Simulation summary

Calculations on FeIr2 in P21/m with PBEsol+DMFT yield a largest screened d-shell local moment in the paramagnetic phase of 1.108 μB and an instantaneous d-shell moment (maximum over sites) of 2.128 μB.
With r2SCAN meta-GGA, we obtain for bismuth at the germanium position in Sr2ZrGeO6 in Fm-3m (1 in 4) (remark: doubtful: the cell's symmetry or starting geometry may have kept it from a lower structure) a computed largest gap near EF of 1.807 eV and a computed HOMO-LUMO gap of 0.000 eV.
With HSE06 hybrid DFT, we obtain for La4CoCl5 in C2/m a computed minimum direct energy gap of 0.636 eV.
Calculations on the (10-10) surface of ScCu3Ga2 in P63/mmc (3.6 Å film) with HSE06 hybrid DFT yield a computed band gap of 0.00 eV.
Calculations on a (11-20) slab of SrPdAs in P63/mmc (8.5 Å film) with BLYP yield a computed band gap of 0.00 eV.
Calculations on CrRh3 in Pm-3m with DFT (PBEsol) yield a volume per atom of 13.1 Å³/atom.
With DFT (PBEsol), we obtain for D03 trimanganese silicide (remark: doubtful) a magnetic moment per atom of 0.27 μB/atom.
Calculations on a neutral aluminum vacancy in Pt2Cu2Al in R-3m (35-atom cell) with DFT (PBEsol) yield a D(E) averaged from about 0.4 eV below to about 0.4 eV above EF of 0.571 states/eV per atom.
Calculations on germanium at the gallium position (site 2 of 7) in InGa7As8 in Pm (1 in 14) with r2SCAN meta-GGA yield a computed HOMO-LUMO gap of 0.000 eV.
With r²SCAN+rVV10, we obtain for chromium at the molybdenum position in TaWMoP3 in P-6m2 (1 in 6) a D(E) averaged from about 0.4 eV below to about 0.4 eV above EF of 0.421 states/eV per atom.
Calculations on a (001) slab of TiNiP in Pnma (6.9 Å film) with r2SCAN meta-GGA (remark: doubtful: the cells may be in different spin or electronic states, so their differences needn't come from the stated change) yield a workfunction of 3.73 eV.
Calculations on a (100) slab of Sr2As in I4/mmm (4.8 Å film) with DFT (PBEsol) yield a surface formation energy of 0.34 J/m².
Calculations on a (010) slab of CuNi3Sn2Sb in Cm (8.0 Å film) with BEEF-vdW yield a workfunction of 4.73 eV.
Calculations on a (11-20) thin film of VTlF2 (about 10 Å thick (on the ordered crystal's own axes), with Al for the outermost Tl) with HSE06 hybrid DFT (remark: doubtful) yield a D(E) averaged from about 0.2 eV below to about 0.2 eV above EF of 0.119 states/eV per atom and a spin polarization around the Fermi energy of -4.25 %.
With DD-r²SCANH, we obtain for Li5PS in P4/mmm a computed largest gap near EF of 2.758 eV and a computed HOMO-LUMO gap of 2.758 eV.
Calculations on the (11-20) surface of NaLiCuF6 in P312 (5.0 Å film) with HSE03 yield a magnetic moment per atom of 0.11 μB/atom.